hydroxylated monoclinic HfO2(001), with 7.6 bridging OH per nm², F atom (bonded to Hf of the surface; accepting an H bond from O) of reacted XeF2 (split into Xe (with no bond to the surface) and 2 × F (on Hf)), coverage 0.95 per nm² by HSE06 ΔSCF on r2SCAN+rVV10 geometries (remark: not checked against measurements; other products may be lower) → F 1s binding energy shift relative to F bonded to Xe in gas-phase XeF2 -2.86 eV